{"compound": "RbZn2AsTe", "space_group": "No. 156", "method": "HSE06 with spin-orbit coupling", "HSE06 VBM valley splitting [meV]": 0.000}
{"compound": "Pb3I2Cl4", "space_group": "No. 164", "method": "r2SCAN+rVV10", "average volume per atom [Å^3/atom]": 33.4}
{"compound": "Ba8Pt3", "space_group": "No. 148", "method": "DFT (r2SCAN)", "photon-energy span of the hyperbolic band [eV]": 0.00, "C*": 12, "CIELAB lightness": 69, "a*": 1, "b* value": 12, "minimum ħω_p over polarizations [eV]": 1.21}
{"compound": "molybdomenite (PbSeO3)", "method": "r2SCAN+rVV10", "calculated bandgap energy [eV]": 3.47, "experimental value": "band gap = 3.17 eV"}
{"compound": "Rb2HgO2", "space_group": "No. 139", "method": "a calculation of effective masses (r2SCAN on HSE06's structure, without spin-orbit coupling)", "minimum eigenvalue of the hole effective-mass tensor [mₑ]": 3.05, "hole effective mass in the heaviest direction [mₑ]": 8.30, "energy separation to the next band at the valence band maximum [eV]": 0.00, "closest approach in energy of the next band to the lowest conduction band in the vicinity of the CBM [eV]": 1.66, "minimum splitting between the top two valence bands near the VBM [eV]": 0.00}
{"compound": "NbOCl2", "space_group": "No. 31", "method": "DFT (r2SCAN)", "D_calc [g/cm^3]": 3.49, "energy relative to the most stable decomposition products [meV atom⁻¹]": -39, "cohesive energy [eV/atom]": 5.04}
{"compound": "NaFeSe2", "space_group": "I-42d", "method": "r2SCAN+rVV10, averaged at 300 K", "average hole effective mass [mₑ]": 1.20}
{"compound": "Ba3SrSn3Si", "space_group": "No. 38", "method": "isotropic Eliashberg theory in PBEsol", "isotropic Eliashberg Tc [K]": 0.0}